DFT results

## Br3H in #2
r2SCAN+rVV10 results
energy of formation: -0.1 eV per atom

## Co3Fe in #194
r²SCAN results
largest atomic moment: 2.93 μB
magnetisation: 2.15 T
size of the spin polarisation at Fermi level: 78 %
lead of parallel spins over the best other order: 128 meV per magnetic atom

## K2PdS2 in #71
an optimally tuned hybrid (PBE-based, with a spin-orbit correction) results
computed excess of the least direct gap over the band gap, by the optimally tuned hybrid: 0.59 eV

## AuHgNaO2 in #9
r²SCAN results
net moment: 0.0 μB per atom